Within r2SCAN+rVV10, LaHfBi₃ (space group #57) is found to have a ⟨V_Bader⟩(La) of 24.6 Å^3, a ⟨V_Bader⟩(Hf) of 17.1 Å^3 and a ⟨V_Bader⟩(Bi) of 36.3 Å^3.

LiBa2TcN4 (space group P21/m) was studied in DFT-r2SCAN, where its Tc–N nearest-neighbor distance equals 1.79 Å, its Li–N nearest-neighbor distance equals 1.94 Å and its Ba–N nearest-neighbor distance equals 2.78 Å.